DFT results

Formula & Symmetry & Case & Method & Remark & Result \\
\hline
BiSb$_{5}$SeTe$_{8}$ & Cm & sheet, layer count 2 & rVV10 & - & electron effective mass 0.09 m_e \\
Al$_{6}$La$_{2}$Pd & P-3m1 & (10-10) face, 15.7 Å thin film & r²SCAN & - & ⟨d$_{NN}$⟩ 2.710 Å; film thickness measured between the outermost atomic centers 14.11 Å; shortest interatomic distance d$_{min}$ 2.526 Å \\
Nb$_{4}$Ru & R-3m & - & r²SCAN & - & cell volume per atom 16.9 Å³/atom \\
Cl$_{6}$MoNa$_{3}$ & P-31c & Nb$_\text{Mo}$, 1/4 substitution & r2SCAN+rVV10 & doubtful: the run may have ended in a false, metastable or unconverged electronic or spin state & substitutional energy -0.81 eV \\
orthorhombic perovskite GaO$_{3}$Y & - & Ba$_\text{Y}$, 1/8 substitution & HSE06 & - & calculated widest DOS gap near the Fermi level E$_{F}$ 4.663 eV; calculated occupied-unoccupied gap 0.330 eV; total spin magnetic moment of the cell 1 μB; largest single-site spin moment (m$_{max}$) 0.273 μB \\
BiLaO$_{3}$ & R-3 & (10-11) face, 10.2 Å thin film & HSE03 & - & ionization potential (IP) 6.19 eV \\
CHf$_{4}$N & I4$_{1}$md & (1 0 0) face, 7.5 Å thin film & BEEF-vdW & - & density of electronic states g(E) within roughly 0.2 eV on either side of the Fermi level 0.750 states/eV per atom \\
Cu$_{2}$GeLaSi & I4mm & As$_\text{Si}$, 1/5 substitution & HISS & - & density of electronic states g(E) within roughly 0.4 eV on either side of the Fermi level 0.181 states/eV per atom \\
CaGaRuSr & Pm & - & HSE06 & - & calculated bandgap 0.00 eV \\
AlGa$_{7}$N$_{6}$P$_{2}$ & Cm & Si$_\text{P}$ (next to 1 Al and 3 Ga), 1/4 substitution & PBEsol+D3(BJ) & doubtful: it includes the strain energy of another functional's geometry & substitutional energy 1.83 eV \\
Ni$_{2}$P$_{2}$Sc & I4/mmm & (1 0 0) face, 3.7 Å thin film & HSE03 & - & density of electronic states g(E) within roughly 0.2 eV on either side of the Fermi level 0.467 states/eV per atom \\
Ge$_{3}$N$_{8}$Si$_{2}$Sn & C2/m & Vac$_\text{N}$ (q = 0) (next to 1 Ge, 2 Si and 1 Sn), 28-atom cell, chemical potentials of the pure elements & PET-OMat-S (machine-learned potential) & - & defect formation enthalpy ΔH$_{f}$ 1.39 eV \\